Computed values

With r²SCAN+rVV10, we obtain for a Pbcn HfO2 (011) slab in vacuum (3 cation layers) (orientation given in the axes of a 4.9 × 5.7 × 5.2 Å cell, both faces clean) (remark: not checked against measurements; the film left that phase as it relaxed, and what it became depends on the search) an excess stress per face along the cell's 4.90 Å edge (positive if tensile) of -1.78 N/m, an excess stress per face perpendicular to the cell's 4.90 Å edge (positive if tensile) of -1.32 N/m and a magnitude of the shear excess stress per face along the cell's 4.90 Å edge of 0.32 N/m.